First-principles data

* O-covered Mo(110) (0.50 ML, threefold sites, 2×1), surface Mo atom (bonded to O and 10 Mo, and to F of the adsorbate; 1.1 Å below the adsorbate-free surface's top heavy atom; one of 4 alike) beside the adsorbed product of the step WF6 → WF5* + F*, at a coverage of 0.89/nm²: r2SCAN+rVV10 (remark: the product may have lower forms) Mo–O bond length 2.06 angstrom, min. Mo-Mo bond distance 2.54 angstrom, longest Mo–Mo bond length 3.24 angstrom, Mo(surface)-F(adsorbate) bond distance 2.29 angstrom